DFT-r2SCAN run on amorphous InGaZnO4 of low density (5.24 g/cm³), H atom (of a hydroxyl; nearest O at 0.972 and 2.28 Å; its O has Zn at 2.01 Å (which has 4 O), In at 2.26 Å (6 O), In at 2.29 Å (3 O)) at interstitial H (charge -1; as a hydroxyl; nearest metals Zn at 2.4 Å, Ga at 2.6 Å, In at 2.6 Å, In at 2.7 Å and Ga at 2.9 Å) (remark: such values missed their lab check, which had only other elements; a learned potential made the glass; metals trap two of the electrons, and in HSE06 such forms are almost never as stable as charge +1) finished: ²H NMR quadrupolar coupling parameter C_Q = 0.280 MHz, electric field gradient asymmetry parameter = 0.04